Simulation summary

[PBEsol (partly with r2SCAN force constants) + T-matrix and Boltzmann transport] rhombohedral IGZO (ZnInGaO4) in R3m, Sn_Zn, ordered host, 1×10²⁰ defects per cm³ in charge state +2, excluding free-carrier scattering (remark: the same calculation in r2SCAN missed its lab check on dopants that give free carriers; the defect's scattering is probably a little low; the real, disordered material conducts heat much less well): average rate of phonon scattering by defects at 0.5 THz = 0.013 ns⁻¹, average rate of phonon scattering by defects at 1 THz = 0.25 ns⁻¹